Within rev-vdW-DF2, Be2 Br6 Sr1 (C2/m, monoclinic) is found to have a volume of 28.1 Å³/atom.